Fe1 Mn1 Ni5 Pd1 [P4/mmm, No. 123] | GGA-PBE | net spin moment 1.2 μB/atom